Calculated properties

trigonal LuK$_3$Sb$_2$O$_6$ (space group P$\bar{3}$m1, No. 164) was studied in DFT (r2SCAN), where its average QTAIM atomic volume of K equals 19.1 Å3, its average QTAIM atomic volume of Lu equals 11.8 Å3, its average QTAIM atomic volume of Sb equals 26.0 Å3 and its average QTAIM atomic volume of O equals 16.4 Å3.
Within DFT (r2SCAN), tetragonal SnIrMg (space group P4/nmm, No. 129) is found to have an average QTAIM atomic volume of Mg of 6.2 Å3, an average QTAIM atomic volume of Ir of 24.0 Å3 and an average QTAIM atomic volume of Sn of 28.4 Å3.
rhombohedral Ga$_4$Pd$_2$RhLa (space group R$\bar{3}$m, No. 166) was studied in DFT (r2SCAN), where its average QTAIM atomic volume of La equals 23.8 Å3, its average QTAIM atomic volume of Rh equals 16.7 Å3, its average QTAIM atomic volume of Pd equals 19.9 Å3 and its average QTAIM atomic volume of Ga equals 15.6 Å3.
orthorhombic Sn$_4$CaTe$_5$ (space group Immm, No. 71) was studied in r2SCAN+rVV10, where its average QTAIM atomic volume of Ca equals 15.0 Å3, its average QTAIM atomic volume of Sn equals 25.8 Å3 and its average QTAIM atomic volume of Te equals 40.3 Å3.